{"compound": "La2MnIr3Si4", "space_group": "C222, no. 21", "system": "aluminum substituting for silicon (site 3 of 3), 1 in every 12 substituted", "method": "HSE06 hybrid DFT", "electronic density of states near the Fermi level (within about 0.4 eV) [states/eV per atom]": 0.465, "spin polarisation in the vicinity of the Fermi level [%]": 2.67, "total spin moment per cell [μ_B]": 11.73, "largest local spin magnetic moment μ_spin [μ_B]": 4.090}
{"compound": "scandium pyrogermanate", "space_group": "P21/c, no. 14", "method": "r2SCAN meta-GGA", "avg. distance from Ge to its 4 NNs [angstrom]": 1.747}
{"compound": "Zr4AgZn", "space_group": "P4/mmm, no. 123", "method": "GGA-PBEsol", "volume [Å^3/atom]": 20.1}
{"compound": "ordered PtS0.5Se0.75Te0.75", "space_group": "Pm, no. 6", "method": "rMS-RPBEl", "electronic density of states near the Fermi level (within about 0.4 eV) [states/eV per atom]": 0.281}
{"compound": "Ta3NbV", "space_group": "C2/m, no. 12", "system": "(100) slab, 13.2 Å thick film", "method": "DFT-LDA", "work function φ [eV]": 3.62}
{"compound": "Sc3NiAl3Si2", "space_group": "P-62m", "method": "PET-OMat-S (machine-learned potential)", "elastic tensor component C44 [GPa]": 90.68, "Poisson's ratio (Hill)": 0.221, "longitudinal sound speed in the polycrystalline material [km/s]": 7.300, "isotropic aggregate VS [km/s]": 4.370, "θD from the mean sound velocity [K]": 563.6}
{"compound": "Zr2MoCu", "system": "(110) film, about 7 Å thick, with Au for the outermost Cu", "method": "GGA-PBEsol", "average nearest-neighbor distance ⟨dNN⟩ [angstrom]": 2.786, "vertical distance between the top and bottom atoms [angstrom]": 4.760, "nearest-neighbour separation between a substitutional atom and the host film [angstrom]": 2.858}
{"compound": "Zr4Au3In", "space_group": "P4/mmm", "system": "neutral In-on-Zr antisite, 32-atom cell", "method": "r2SCAN meta-GGA", "electronic density of states near the Fermi level (within about 0.4 eV) [states/eV per atom]": 0.871}